* In9KNi2 in P6/mmm, no. 191: r2SCAN interband ε2 (3 eV) 13, interband ε2 (5 eV) 4.4
* ErSi in Cmcm, no. 63: r2SCAN mean Bader charge (Er) 1.42 e, mean Bader charge (Si) -1.42 e
* IrSe6Ta2 in C2/m, no. 12: r²SCAN+rVV10 resistivity times mean free path along worst axis 960 ×10⁻¹⁶ Ω m²
* KRhSSe in R3m, no. 160: r2SCAN mean Bader basin volume (K) 20.8 Å³, mean Bader basin volume (Rh) 15.4 Å³, mean Bader basin volume (Se) 26.2 Å³, mean Bader basin volume (S) 24.1 Å³
* LaIrPtGe2 in P4/nmm: r2SCAN mean interband ε2 from 800 to 2500 nm 29
* PdZn3 in I4/mmm: r2SCAN (remark: metallic, and in good metals electrons carry most of the heat) electronic thermal conductivity by Wiedemann Franz at 300 K 81 W/(m K), bulk over shear modulus 2.94, longitudinal sound speed 4.61 km/s, transverse sound speed 2.23 km/s, mean sound speed 2.50 km/s, Debye temperature 310 K, minimum lattice thermal conductivity 0.87 W/(m K)
* CsF6Na2Tl in R3, no. 146: r²SCAN + spin-orbit coupling valence spin splitting 29 meV, valence spin splitting coefficient α 0.13 eV Å, conduction spin splitting 0.00 meV
* RbGdSeS in R3m: r²SCAN+rVV10 energy of formation -2.1 eV per atom